DFT results

formula & space group & method & result \\
\hline
tetragonal Rb2Li2OBr2 & I4/mmm, tetragonal & MACE-MPA-0 (machine-learned potential) & average volume per atom 25.3 Å^3/atom \\
orthorhombic In2Se & Cmcm, orthorhombic & hybrid DFT (HSE06) & theoretical bandgap energy 0.00 eV \\